According to r²SCAN, LiPbCl3 (space group No. 6) has a ⟨dNN⟩ (Li site, 5-fold coordination) of 2.547 Å.